DFT results

RuCu3 (space group Cmmm) / HSE06 hybrid DFT (remark: doubtful) / mean Fermi velocity: 8.778 10⁵ m/s
NbW (space group Cmmm) / r2SCAN meta-GGA / density of states within about 0.2 eV of the Fermi level: 0.676 states/eV per atom / mean Fermi velocity: 7.080 10⁵ m/s / Drude plasma energy (mean over directions): 8.043 eV / resistivity times mean free path, ρλ (mean over directions): 6.868 10⁻¹⁶ Ω m²
ZrPt2O6 (space group P-31m) / BLYP / volume: 12.2 Å³/atom
CaCdGe (space group P4/nmm), on the lattice of CaMgGe / r2SCAN meta-GGA / density of states within about 0.2 eV of the Fermi level: 0.161 states/eV per atom
B4P3Sb (space group P3m1), +1% uniaxial strain along [1-100], other dimensions held / GFN1-xTB (tight binding) / lowest optical phonon at the zone centre (negative if imaginary): 89.07 cm⁻¹
Ag2CdGeS2Te2 (space group C2) / HSE06 hybrid DFT / formation energy: -0.34 eV/atom
SrNi2Ge2 (space group I4/mmm) / r2SCAN+SOC / density of states within about 0.2 eV of the Fermi level: 0.588 states/eV per atom
LaAlSeS (space group Pm) / LC-ωPBE+SOC / computed smallest direct gap: 5.647 eV
Hg8SSe7 (space group P3m1) / r2SCAN meta-GGA / formation energy: -0.24 eV/atom
PdAlO2 (space group R-3m) / r2SCAN meta-GGA / density: 6.627 g/cm³ / mean distance to the nearest neighbour: 1.928 Å / lattice constant a: 2.830 Å / lattice constant c: 17.93 Å / mean distance from the Al site to its 6 nearest neighbours: 1.895 Å
SnWMoS6 (space group Cm), +1% uniaxial strain along [010] / DD-PBE0 / computed band gap: 0.69 eV
HfTi2SiC4 (space group P3m1) / DFT-LDA (remark: without LO-TO splitting) / highest zone-center phonon frequency: 820 cm-1
Nb4AuZnC2 (space group P-6m2) / vdW-DF3-opt2 (remark: doubtful: it includes the strain energy of another functional's geometry) / formation energy: -0.45 eV/atom
LaPdZn2 (space group R3m) / SevenNet-l3i5 (machine-learned potential) / lowest optical phonon at the zone centre (negative if imaginary): 43.16 cm⁻¹
ZrNb2 (space group Fmmm) / HSE06 hybrid DFT / volume: 19.7 Å³/atom
TaZn3 (space group P4/mmm) / GGA-PBEsol / volume: 14.6 Å³/atom